Calculated properties

1. Mg₃Ge₂(100) surface (P4₃2₁2, no. 96), t_film = 10.6 Å: HSE06 hybrid DFT (remark: doubtful: it includes the strain energy of another functional's geometry) surface energy per unit area 0.62 J/m2
2. Mg₅In₂Sn₂(001) surface (C2/m, no. 12), t_film = 12.4 Å: r2SCAN meta-GGA surface energy per unit area 0.60 J/m2
3. CdS (Pmmn), (010) surface, 6.4 Å film: Stillinger-Weber (force field) surface energy per unit area 0.24 J/m2
4. IrCo₄(001) surface (I4/mmm, no. 139), t_film = 8.5 Å: PET-OMat-S (machine-learned potential) surface energy per unit area 2.62 J/m2
5. Zr4NS (I41md), (110) surface, 8.4 Å film: DFT (PBEsol) surface energy per unit area 1.95 J/m2
6. Cs₅H₄Br(010) surface (C2/m, no. 12), t_film = 9.1 Å: DFT (PBEsol) surface energy per unit area 0.19 J/m2
7. FePd₃(100) surface (I4/mmm, no. 139), t_film = 3.8 Å: MEAM (force field) surface energy per unit area 1.89 J/m2
8. Ti₄PtZn(110) surface (P4/mmm, no. 123), t_film = 8.8 Å: HSE06 hybrid DFT (remark: doubtful: it includes the strain energy of another functional's geometry) surface energy per unit area 2.10 J/m2
9. YFe₂Ge₂(100) surface (I4/mmm, no. 139), t_film = 3.9 Å: optB88-vdW (remark: doubtful: it includes the strain energy of another functional's geometry) surface energy per unit area 1.66 J/m2
10. ScZr₄In(010) surface (Cmmm, no. 65), t_film = 7.1 Å: HISS (remark: doubtful: it includes the strain energy of another functional's geometry) surface energy per unit area 2.28 J/m2
11. Sr2SiO4 (Fddd), (010) surface, 5.1 Å film: HISS (remark: doubtful: it includes the strain energy of another functional's geometry) surface energy per unit area 0.67 J/m2
12. Ti3Fe2Pd (P4/mmm), (110) surface, 8.1 Å film: r²SCAN+rVV10 surface energy per unit area 2.59 J/m2
13. CoNi₂Cu₂(0001) surface (P3̄m1, no. 164), t_film = 10.2 Å: PET-OMat-S (machine-learned potential) surface energy per unit area 1.40 J/m2
14. Cu3Au-type TaIr₃(311) surface, t_film = 5.9 Å: MS-PBEl (remark: doubtful: it includes the strain energy of another functional's geometry) surface energy per unit area 3.70 J/m2
15. BaRhPdSb₂(100) surface (P4/nmm, no. 129), t_film = 9.4 Å: optB86b-vdW (remark: doubtful: it includes the strain energy of another functional's geometry) surface energy per unit area 0.92 J/m2
16. Sc₂AgGa₂(100) surface (P4/mbm, no. 127), t_film = 6.7 Å: optB88-vdW (remark: doubtful: it includes the strain energy of another functional's geometry) surface energy per unit area 1.61 J/m2
17. TaVMo(100) surface (P4/nmm, no. 129), t_film = 6.2 Å: MACE-MPA-0 (machine-learned potential) surface energy per unit area 2.95 J/m2
18. orthorhombic dimolybdenum carbide(110) surface, t_film = 7.4 Å: r²SCAN+SOC (remark: doubtful: it includes the strain energy of another functional's geometry) surface energy per unit area 3.00 J/m2
19. Y5NiAu4 (P4/mmm), (101) surface, 13.8 Å film: HISS (remark: doubtful: it includes the strain energy of another functional's geometry) surface energy per unit area 1.20 J/m2
20. HfPd₂P₂(112̄0) surface (P3̄m1, no. 164), t_film = 7.8 Å: PET-MAD-S 1.6 (machine-learned potential) surface energy per unit area 1.26 J/m2
21. CsYMnBr₆(112̄0) surface (P312, no. 149), t_film = 14.0 Å: r2SCAN meta-GGA surface energy per unit area 0.17 J/m2
22. NiAu₄(110) surface (I4/m, no. 87), t_film = 13.4 Å: mBEEF (remark: doubtful: it includes the strain energy of another functional's geometry) surface energy per unit area 1.04 J/m2
23. PdNiSn(101̄0) surface (P6̄2m, no. 189), t_film = 18.4 Å: SG4 (remark: doubtful: it includes the strain energy of another functional's geometry) surface energy per unit area 1.65 J/m2
24. Y₃ScIn₄(110) surface (P4/mmm, no. 123), t_film = 12.9 Å: MACE-MPA-0 (machine-learned potential) surface energy per unit area 0.90 J/m2